[LAK with a full core hole on r2SCAN geometries] low-density amorphous InGaZnO₄ (5.24 g/cm³), O atom (of a hydroxyl; neighbours Ga at 1.88 Å (which has 4 O), In at 2.17 Å (5 O); H at 0.977 Å; 0.98 Å from the defect) at interstitial H (charge +1; as a hydroxyl; nearest metals Ga at 2.3 Å, Zn at 2.5 Å, In at 2.6 Å, Ga at 2.8 Å and Zn at 3.4 Å), 1 eV broadening, energy scale calibrated to ZnO's measured peak (remark: such values missed their lab check; a learned potential made the glass; includes a lasting rearrangement of the glass): rising-edge energy at 0.25 Mb in the O K-edge absorption spectrum = 533.69 eV, center of mass of the O K-edge XAS spectrum between 528 and 548 eV = 539.28 eV, location of the 1st of 2 maxima in the O K-edge absorption cross-section = 536.2 eV, O K-edge NEXAFS peak energy (2nd peak out of 2) = 538.8 eV